Relaxed structures from a DFT study of the W vacancy at the 1/2⟨111⟩ edge dislocation in W (Im-3m)

They can include metastable forms and reference structures, such as a clean host or a free molecule. Learned potentials proposed many of the starting structures, and made any amorphous part.

The defect in the dipole's cell (W608), relaxed in PBEsol with the first 428 atoms held:
608
Lattice="39.8148 0 0 0.4843 31.2347 -2.5757 0 0 7.7272" pbc="T T T"
W 19.298 15.622 -1.289
W 0.711 15.689 -1.291
W 3.355 15.82 -1.294
W 16.659 15.759 -1.286
W 6.01 15.929 -1.294
W 14.012 15.882 -1.284
W 8.679 15.984 -1.291
W 11.351 15.967 -1.287
W 0.592 20.234 -1.29
W 3.272 20.339 -1.292
W 16.762 20.297 -1.286
W 5.967 20.417 -1.292
W 11.377 20.444 -1.288
W 14.076 20.389 -1.286
W 8.672 20.455 -1.29
W 0.388 24.712 -1.285
W 3.152 24.807 -1.289
W 16.925 24.777 -1.291
W 5.909 24.88 -1.291
W 8.663 24.918 -1.29
W 11.415 24.911 -1.289
W 14.168 24.861 -1.289
W 37.164 28.962 -1.287
W 40.011 29.091 -1.287
W 3.028 29.21 -1.289
W 17.08 29.177 -1.29
W 5.849 29.31 -1.29
W 14.257 29.289 -1.29
W 8.653 29.368 -1.291
W 11.45 29.361 -1.29
W 5.374 9.097 -0.057
W 7.901 9.272 -0.063
W 0.574 0.068 -0.001
W 17.627 0.074 -0.002
W 3.426 0.197 -0.001
W 14.772 0.211 -0.003
W 6.273 0.311 -0.003
W 11.928 0.324 0
W 9.102 0.365 -0.002
W 26.237 4.12 -0.001
W 29.012 4.095 0
W 31.789 4.123 0.001
W 23.455 4.192 0
W 34.573 4.195 0
W 20.657 4.295 0.002
W 37.372 4.295 -0.003
W 0.37 4.408 -0.006
W 17.84 4.415 0.005
W 3.21 4.536 -0.01
W 14.991 4.553 0.006
W 6.105 4.687 -0.01
W 12.079 4.715 -0.001
W 9.093 4.819 0
W 23.569 8.638 -0.002
W 26.292 8.576 -0.002
W 29.019 8.553 -0.001
W 31.748 8.574 0.001
W 34.474 8.634 0.002
W 20.855 8.729 0.001
W 37.193 8.722 -0.002
W 18.154 8.838 0.008
W 39.901 8.827 -0.008
W 2.76 8.949 -0.023
W 15.489 8.968 0.026
W 10.375 9.293 0.041
W 37.052 13.234 0.002
W 21.007 13.252 -0.003
W 18.364 13.384 -0.001
W 39.701 13.363 0
W 2.523 13.502 -0.004
W 15.731 13.528 0.002
W 5.157 13.643 -0.005
W 7.801 13.742 -0.004
W 13.098 13.666 0.002
W 10.452 13.753 0
W 39.592 17.923 -0.003
W 2.43 18.047 -0.005
W 5.097 18.148 -0.005
W 15.82 18.071 0.002
W 7.779 18.21 -0.003
W 10.468 18.217 0
W 13.151 18.166 0.002
W 39.41 22.452 0.003
W 2.308 22.552 -0.002
W 5.031 22.632 -0.004
W 15.933 22.578 -0.001
W 7.758 22.681 -0.003
W 10.486 22.687 -0.001
W 13.212 22.651 0
W 39.164 26.873 0.003
W 2.158 26.983 0
W 16.072 27.02 -0.002
W 4.952 27.076 -0.002
W 7.733 27.134 -0.003
W 10.508 27.145 -0.002
W 13.285 27.104 -0.001
W 21.919 31.124 0
W 36.119 31.087 -0.002
W 38.972 31.217 -0.001
W 12.895 9.13 0.063
W 7.845 6.914 1.249
W 25.276 1.925 1.288
W 28.078 1.872 1.288
W 30.875 1.887 1.288
W 22.458 2.027 1.288
W 33.685 1.962 1.288
W 36.509 2.071 1.286
W 19.623 2.152 1.289
W 39.346 2.193 1.285
W 2.385 2.325 1.284
W 16.77 2.29 1.288
W 13.895 2.44 1.286
W 5.261 2.468 1.286
W 8.141 2.579 1.282
W 11.014 2.568 1.288
W 28.098 6.325 1.287
W 30.85 6.332 1.288
W 22.591 6.436 1.289
W 25.346 6.362 1.287
W 33.605 6.383 1.288
W 19.829 6.534 1.292
W 36.365 6.465 1.286
W 17.058 6.646 1.3
W 39.13 6.564 1.281
W 2.091 6.674 1.271
W 4.908 6.789 1.259
W 14.248 6.765 1.31
W 11.331 6.902 1.325
W 25.418 10.831 1.284
W 28.12 10.79 1.286
W 30.826 10.796 1.288
W 33.528 10.847 1.29
W 22.728 10.913 1.284
W 36.219 10.936 1.29
W 20.054 11.022 1.287
W 38.894 11.047 1.287
W 17.401 11.149 1.293
W 1.731 11.175 1.279
W 4.355 11.326 1.27
W 14.775 11.3 1.302
W 6.958 11.479 1.267
W 9.565 11.543 1.288
W 12.173 11.461 1.306
W 38.766 15.598 1.287
W 1.592 15.734 1.284
W 17.539 15.714 1.289
W 14.896 15.844 1.292
W 4.239 15.86 1.281
W 12.24 15.945 1.29
W 6.899 15.955 1.283
W 9.57 15.986 1.287
W 1.483 20.271 1.284
W 4.169 20.369 1.283
W 6.868 20.435 1.285
W 12.278 20.431 1.289
W 14.973 20.361 1.29
W 9.574 20.457 1.287
W 1.309 24.746 1.289
W 4.072 24.835 1.286
W 15.086 24.836 1.286
W 6.828 24.898 1.285
W 9.58 24.921 1.286
W 12.332 24.899 1.287
W 38.115 29.006 1.289
W 1.141 29.131 1.288
W 18.025 29.135 1.285
W 3.97 29.246 1.286
W 6.786 29.336 1.285
W 12.383 29.343 1.285
W 15.196 29.255 1.286
W 9.586 29.374 1.285
W 3.644 8.994 2.544
W 6.228 9.16 2.504
W 8.746 9.3 2.54
W 18.579 0.028 2.575
W 1.525 0.112 2.575
W 4.377 0.238 2.574
W 15.724 0.166 2.573
W 7.218 0.338 2.571
W 12.874 0.291 2.574
W 10.042 0.362 2.574
W 27.163 4.106 2.575
W 29.937 4.099 2.576
W 32.716 4.143 2.576
W 24.384 4.164 2.575
W 35.505 4.226 2.575
W 21.591 4.258 2.577
W 38.308 4.331 2.572
W 1.313 4.449 2.568
W 18.781 4.373 2.579
W 15.946 4.505 2.583
W 4.167 4.583 2.566
W 7.089 4.737 2.574
W 13.058 4.661 2.581
W 10.076 4.81 2.566
W 24.476 8.614 2.573
W 27.2 8.563 2.574
W 29.928 8.555 2.576
W 32.656 8.59 2.577
W 21.758 8.696 2.575
W 35.381 8.661 2.577
W 19.052 8.8 2.581
W 38.098 8.755 2.572
W 0.982 8.865 2.564
W 16.375 8.921 2.593
W 13.754 9.07 2.625
W 11.222 9.255 2.642
W 35.28 13.158 2.579
W 19.244 13.339 2.574
W 37.936 13.276 2.577
W 0.766 13.408 2.574
W 16.608 13.479 2.577
W 3.401 13.55 2.571
W 13.976 13.623 2.578
W 6.037 13.683 2.571
W 11.336 13.732 2.577
W 8.685 13.758 2.573
W 0.66 17.966 2.572
W 16.705 18.033 2.577
W 3.317 18.084 2.57
W 14.043 18.138 2.578
W 5.99 18.174 2.571
W 8.675 18.219 2.573
W 11.364 18.205 2.576
W 0.498 22.487 2.577
W 16.838 22.548 2.574
W 3.215 22.581 2.572
W 14.12 22.63 2.576
W 5.939 22.653 2.572
W 8.667 22.688 2.573
W 11.395 22.68 2.575
W 40.102 26.911 2.577
W 3.09 27.016 2.574
W 17.005 26.986 2.572
W 5.88 27.1 2.573
W 8.658 27.144 2.573
W 11.433 27.137 2.574
W 14.212 27.08 2.574
W 37.07 31.13 2.574
W 20.015 31.216 2.575
W 3.022 6.712 3.841
W 5.87 6.835 3.829
W 5.223 11.382 3.842
W 7.826 11.514 3.846
W 26.212 1.9 3.864
W 29.01 1.869 3.864
W 31.81 1.906 3.864
W 23.399 1.989 3.863
W 34.625 1.996 3.863
W 20.57 2.109 3.864
W 37.454 2.111 3.861
W 0.48 2.236 3.86
W 17.724 2.243 3.864
W 3.342 2.372 3.86
W 14.856 2.39 3.862
W 6.223 2.512 3.862
W 11.973 2.532 3.86
W 9.099 2.584 3.859
W 26.263 6.345 3.862
W 29.015 6.322 3.863
W 31.768 6.345 3.864
W 23.51 6.408 3.863
W 34.524 6.407 3.863
W 20.75 6.499 3.866
W 37.286 6.497 3.86
W 0.238 6.599 3.854
W 17.984 6.607 3.872
W 15.193 6.724 3.884
W 8.96 6.919 3.85
W 12.319 6.864 3.899
W 26.318 10.813 3.861
W 29.022 10.786 3.862
W 31.728 10.808 3.864
W 23.624 10.882 3.859
W 34.427 10.874 3.866
W 20.943 10.983 3.861
W 37.113 10.971 3.865
W 18.283 11.105 3.866
W 39.78 11.088 3.86
W 2.609 11.222 3.852
W 15.648 11.246 3.874
W 13.041 11.413 3.883
W 10.437 11.53 3.874
W 39.646 15.643 3.862
W 18.419 15.668 3.863
W 2.473 15.778 3.858
W 15.778 15.802 3.867
W 5.124 15.897 3.857
W 13.127 15.916 3.867
W 7.788 15.974 3.86
W 10.46 15.981 3.864
W 39.518 20.195 3.863
W 2.377 20.306 3.859
W 15.868 20.331 3.865
W 5.068 20.395 3.859
W 7.77 20.447 3.861
W 13.178 20.412 3.865
W 10.476 20.453 3.863
W 39.28 24.678 3.868
W 2.231 24.778 3.863
W 16.005 24.808 3.861
W 4.99 24.859 3.861
W 7.746 24.911 3.861
W 10.498 24.919 3.862
W 13.25 24.882 3.862
W 39.063 29.049 3.864
W 18.971 29.092 3.86
W 2.086 29.171 3.863
W 16.137 29.217 3.861
W 4.91 29.28 3.861
W 13.319 29.319 3.861
W 7.72 29.356 3.861
W 10.518 29.371 3.861
W 16.676 0.12 5.149
W 5.325 0.277 5.149
W 13.822 0.253 5.149
W 8.161 0.356 5.148
W 36.438 4.259 5.149
W 39.246 4.369 5.146
W 2.259 4.491 5.142
W 5.133 4.634 5.141
W 11.078 4.768 5.137
W 25.384 8.593 5.149
W 39.001 8.79 5.146
W 1.873 8.905 5.135
W 4.513 9.043 5.108
W 7.064 9.223 5.073
W 20.125 13.295 5.148
W 1.645 13.455 5.149
W 4.278 13.598 5.146
W 6.918 13.717 5.147
W 38.711 17.879 5.149
W 1.544 18.008 5.147
W 4.206 18.118 5.146
W 6.884 18.195 5.147
W 4.122 22.608 5.147
W 6.848 22.669 5.148
W 17.939 26.949 5.147
W 6.806 27.119 5.148
W 9.583 27.148 5.149
W 15.141 27.052 5.149
W 39.438 0.025 5.15
W 2.475 0.155 5.151
W 10.984 0.347 5.151
W 25.311 4.14 5.151
W 28.088 4.098 5.151
W 30.863 4.108 5.152
W 22.524 4.224 5.152
W 33.644 4.167 5.151
W 19.72 4.334 5.154
W 16.896 4.459 5.158
W 14.028 4.606 5.156
W 8.095 4.783 5.159
W 28.11 8.556 5.15
W 30.838 8.562 5.152
W 33.565 8.611 5.153
W 22.663 8.666 5.15
W 36.287 8.69 5.151
W 19.952 8.763 5.154
W 17.263 8.878 5.163
W 14.616 9.017 5.187
W 12.057 9.2 5.225
W 9.556 9.3 5.156
W 36.167 13.195 5.154
W 38.819 13.319 5.152
W 17.486 13.431 5.151
W 14.854 13.577 5.154
W 12.218 13.703 5.154
W 9.568 13.762 5.15
W 17.589 17.992 5.153
W 14.932 18.106 5.154
W 9.572 18.221 5.15
W 12.259 18.189 5.153
W 1.403 22.52 5.151
W 15.027 22.606 5.151
W 9.577 22.69 5.15
W 12.304 22.668 5.151
W 38.225 26.834 5.155
W 1.223 26.947 5.152
W 4.022 27.047 5.15
W 12.358 27.123 5.15
W 35.168 31.045 5.15
W 20.968 31.17 5.151
W 38.021 31.173 5.15
W 27.145 1.883 6.44
W 29.943 1.875 6.44
W 32.746 1.932 6.439
W 24.338 1.955 6.439
W 35.567 2.032 6.438
W 21.515 2.067 6.44
W 18.675 2.197 6.44
W 38.399 2.151 6.436
W 1.431 2.28 6.436
W 15.814 2.339 6.439
W 4.301 2.42 6.437
W 12.933 2.49 6.436
W 7.182 2.55 6.436
W 10.057 2.582 6.439
W 27.181 6.332 6.438
W 29.933 6.325 6.439
W 24.428 6.383 6.439
W 32.686 6.362 6.44
W 35.444 6.435 6.438
W 21.671 6.467 6.441
W 38.208 6.53 6.435
W 1.163 6.636 6.426
W 18.907 6.569 6.446
W 3.961 6.749 6.413
W 6.849 6.882 6.393
W 27.219 10.799 6.437
W 29.924 10.788 6.439
W 32.629 10.825 6.441
W 21.835 10.947 6.436
W 24.52 10.855 6.435
W 35.324 10.903 6.442
W 38.005 11.008 6.439
W 0.849 11.131 6.433
W 19.167 11.063 6.44
W 16.523 11.196 6.447
W 3.483 11.273 6.424
W 6.089 11.435 6.417
W 8.694 11.537 6.429
W 37.886 15.553 6.44
W 16.128 6.685 6.456
W 13.293 6.811 6.466
W 10.273 6.922 6.451
W 13.906 11.357 6.457
W 11.304 11.501 6.455
W 29.863 19.709 -1.286
W 27.296 19.765 -1.308
W 32.452 19.846 -1.282
W 24.706 19.89 -1.309
W 35.075 19.994 -1.281
W 22.091 20.053 -1.297
W 37.729 20.119 -1.286
W 19.438 20.186 -1.291
W 28.557 24.22 -1.331
W 25.384 24.387 -1.323
W 31.742 24.369 -1.252
W 22.509 24.548 -1.305
W 34.622 24.488 -1.27
W 37.424 24.602 -1.279
W 19.705 24.673 -1.296
W 28.55 28.649 -1.287
W 25.684 28.73 -1.289
W 31.421 28.701 -1.287
W 34.3 28.827 -1.288
W 22.8 28.89 -1.288
W 19.929 29.041 -1.29
W 29.026 13.024 0
W 23.664 13.136 -0.005
W 26.339 13.054 -0.003
W 31.713 13.053 0.002
W 34.389 13.13 0.003
W 26.38 17.543 -0.012
W 29.026 17.48 0
W 31.667 17.539 0.003
W 23.745 17.667 -0.006
W 34.301 17.666 0
W 21.113 17.816 -0.002
W 36.94 17.798 -0.001
W 18.474 17.952 0.001
W 28.949 21.95 -0.017
W 26.51 22.005 -0.047
W 23.993 22.217 -0.031
W 34.023 22.214 0.022
W 36.693 22.341 0.01
W 21.351 22.366 -0.015
W 18.656 22.483 -0.004
W 27.563 26.428 -0.004
W 30.526 26.465 -0.011
W 24.612 26.605 -0.004
W 33.467 26.614 0.006
W 36.336 26.748 0.006
W 21.725 26.773 -0.005
W 18.885 26.907 -0.004
W 27.614 30.889 -0.001
W 30.436 30.888 0.001
W 24.78 30.98 -0.001
W 33.272 30.968 0.001
W 31.451 22.034 0.054
W 25.468 15.324 1.283
W 28.135 15.262 1.286
W 30.807 15.276 1.29
W 22.817 15.441 1.283
W 33.47 15.357 1.292
W 36.119 15.474 1.289
W 20.178 15.578 1.286
W 28.145 19.696 1.285
W 30.743 19.74 1.297
W 25.548 19.811 1.279
W 33.339 19.883 1.303
W 22.953 19.992 1.278
W 35.963 20.034 1.295
W 20.32 20.143 1.285
W 38.62 20.158 1.289
W 17.657 20.263 1.289
W 29.722 24.318 1.305
W 26.349 24.352 1.275
W 32.723 24.413 1.312
W 23.444 24.505 1.273
W 35.563 24.528 1.305
W 20.634 24.633 1.28
W 38.353 24.639 1.295
W 17.853 24.744 1.284
W 26.643 28.688 1.283
W 29.505 28.65 1.292
W 32.378 28.737 1.286
W 23.763 28.833 1.288
W 35.256 28.872 1.288
W 20.884 28.994 1.287
W 27.378 21.957 2.547
W 24.864 22.148 2.549
W 27.234 13.038 2.573
W 29.922 13.027 2.576
W 24.554 13.104 2.571
W 32.607 13.073 2.578
W 21.891 13.212 2.572
W 27.255 17.502 2.573
W 29.9 17.5 2.584
W 24.621 17.614 2.572
W 32.543 17.583 2.58
W 35.181 17.711 2.579
W 21.992 17.767 2.576
W 37.822 17.842 2.575
W 19.355 17.908 2.578
W 29.809 21.943 2.612
W 32.301 22.11 2.632
W 22.249 22.32 2.566
W 34.908 22.257 2.602
W 19.559 22.447 2.572
W 37.593 22.378 2.585
W 28.558 26.418 2.576
W 25.599 26.537 2.581
W 31.524 26.517 2.579
W 22.683 26.722 2.572
W 34.431 26.662 2.583
W 37.281 26.79 2.582
W 19.828 26.865 2.572
W 25.727 30.943 2.574
W 28.555 30.876 2.576
W 31.379 30.906 2.577
W 34.221 31.006 2.574
W 22.879 31.069 2.575
W 24.408 24.455 3.846
W 26.356 15.293 3.86
W 29.025 15.26 3.863
W 31.694 15.3 3.864
W 23.7 15.398 3.859
W 34.353 15.395 3.866
W 21.057 15.532 3.861
W 37 15.516 3.864
W 29.001 19.736 3.879
W 26.432 19.768 3.864
W 31.589 19.804 3.887
W 23.839 19.944 3.859
W 34.197 19.946 3.879
W 21.209 20.102 3.861
W 36.843 20.078 3.871
W 18.55 20.226 3.864
W 27.44 24.24 3.873
W 30.762 24.322 3.911
W 33.674 24.453 3.892
W 21.569 24.589 3.856
W 36.495 24.564 3.878
W 18.779 24.709 3.859
W 27.595 28.664 3.86
W 30.461 28.666 3.867
W 24.723 28.784 3.863
W 33.34 28.781 3.863
W 21.84 28.943 3.864
W 36.213 28.917 3.865
W 25.446 13.077 5.148
W 22.776 13.173 5.148
W 28.139 17.489 5.15
W 25.497 17.567 5.15
W 22.868 17.717 5.149
W 25.941 22.128 5.08
W 23.202 22.279 5.131
W 20.473 22.407 5.143
W 17.753 22.517 5.149
W 29.537 26.429 5.148
W 26.579 26.483 5.149
W 20.774 26.821 5.147
W 26.672 30.911 5.15
W 28.13 13.027 5.15
W 30.818 13.037 5.152
W 33.499 13.1 5.153
W 30.786 17.509 5.151
W 33.423 17.623 5.153
W 36.061 17.755 5.152
W 20.235 17.864 5.152
W 30.31 22.057 5.232
W 33.049 22.184 5.191
W 35.774 22.302 5.169
W 38.492 22.414 5.157
W 32.498 26.566 5.157
W 23.646 26.666 5.15
W 35.386 26.707 5.159
W 29.494 30.877 5.153
W 32.324 30.935 5.152
W 23.83 31.023 5.152
W 27.247 15.276 6.436
W 29.917 15.261 6.44
W 32.583 15.326 6.442
W 24.585 15.36 6.436
W 35.237 15.433 6.441
W 21.937 15.487 6.436
